WZ InP / DFT (PBEsol) / bulk modulus B0: 67 GPa [measured: InP (cubic, F-43m): bulk modulus 71 GPa]
Ga2S2Se (space group P-3m1) / DFT (PBEsol) / electronic density of states near the Fermi level (within about 0.2 eV): 0.385 states/eV per atom